Computed values

- LaTeS in P4/nmm: r2SCAN meta-GGA cell volume per atom 27.4 Å³/atom
- ordered BeSe0.5S0.5 in Pna21, orthorhombic: r2SCAN meta-GGA r2SCAN-calculated ε_inf 5.28
- CaIn5Pb2 in P4/mmm, tetragonal, (112)-oriented surface: DFT (PBEsol) surface energy σ 0.47 J m⁻²
- Ca4YIr in I4/m, tetragonal: r2SCAN meta-GGA bulk modulus B 24 GPa